DFT results

[DFT-PBE] AlInGa2Sb4 (space group Pm), +1.6% equibiaxial strain in (001), other strain components zero: strain energy = 4.763 meV per atom
[MACE-MPA-0 (machine-learned potential)] Cs2AgAlF6 (space group Fm-3m): G_Hill = 10.22 GPa, polycrystalline Young's modulus (Hill) = 28.30 GPa, second-order elastic constant C11 = 45.89 GPa, second-order elastic constant C12 = 38.20 GPa, second-order elastic constant C44 = 19.20 GPa, ν_VRH = 0.384